Simulation summary

[PBE] PdReSe4 (P3m1), P = 0.5 GPa: density of states within about 0.2 eV of the Fermi level = 0.629 states/eV per atom, spin polarisation near the Fermi level = 68.16 %, largest spin moment on one atom = 0.775 μB
[PBE] ZnLiAl (P4mm): density of states within about 0.2 eV of the Fermi level = 0.364 states/eV per atom, mean Fermi velocity = 9.100 10⁵ m/s
[r²SCAN] ordered GaAs0.5Sb0.5 (R3m), lattice parameters set to In2AsSb values (remark: doubtful): density of states within about 0.2 eV of the Fermi level = 0.042 states/eV per atom
[rSCAN] ReMoSe4 (P-6m2): density of states within about 0.2 eV of the Fermi level = 0.548 states/eV per atom
[PBEsol] ordered WGe0.5Si1.5 (Amm2), -3% biaxial strain parallel to (100) (remark: doubtful): density of states within about 0.2 eV of the Fermi level = 0.089 states/eV per atom
[PBEsol] Sn2S3Te (P3m1): density of states within about 0.2 eV of the Fermi level = 0.397 states/eV per atom
[r²SCAN] CaFeH3 (Pm-3m) (remark: doubtful): density of states within about 0.2 eV of the Fermi level = 0.163 states/eV per atom, spin polarisation near the Fermi level = 45.28 %
[rev-vdW-DF2] ZnB4Sn (Pmmm), P = 4 GPa: density of states within about 0.2 eV of the Fermi level = 0.237 states/eV per atom
[PBEsol] Ba2ZrRuO6 (Fm-3m), -3% biaxial strain parallel to (001): density of states within about 0.2 eV of the Fermi level = 0.269 states/eV per atom, spin polarisation near the Fermi level = -83.50 %, largest spin moment on one atom = 1.034 μB
[LDA] HfCrC (P3m1), lattice parameters set to HfMoC values: density of states within about 0.2 eV of the Fermi level = 1.031 states/eV per atom, mean Fermi velocity = 1.692 10⁵ m/s, spin polarisation near the Fermi level = -24.92 %, largest spin moment on one atom = 0.636 μB
[LDA] TaRu (P4/mmm), -1% biaxial strain parallel to (001): density of states within about 0.2 eV of the Fermi level = 0.971 states/eV per atom, mean Fermi velocity = 5.277 10⁵ m/s, energy relative to the unstrained cell = 3.331 meV/atom, mean in-plane stress, positive in tension = -3.207 GPa
[PBEsol] Si3GeSn2 (Imm2), -0.8% [001] uniaxial strain: density of states within about 0.2 eV of the Fermi level = 0.086 states/eV per atom, energy relative to the unstrained cell = 0.366 meV/atom, uniaxial stress, positive in tension = -0.603 GPa
[r²SCAN] CsCl-type iron rhodium: density of states within about 0.2 eV of the Fermi level = 0.794 states/eV per atom, mean Fermi velocity = 3.292 10⁵ m/s, spin polarisation near the Fermi level = -81.05 %, largest spin moment on one atom = 3.379 μB [experimental value: ordered moment = 3.1 μB (ordered, for Fe, ferromagnetic phase, approximate)]
[PBEsol] TaWCo6 (P-6m2), +1.5% biaxial strain parallel to (11-20): density of states within about 0.2 eV of the Fermi level = 0.984 states/eV per atom, energy relative to the unstrained cell = 8.870 meV/atom, mean in-plane stress, positive in tension = 8.092 GPa
[PBE] Ag2Ni3P (R-3m), on the lattice of Mg2Ni3P: density of states within about 0.2 eV of the Fermi level = 0.691 states/eV per atom
[rVV10] BaPd2PSb (P4mm) (remark: doubtful): density of states within about 0.2 eV of the Fermi level = 0.391 states/eV per atom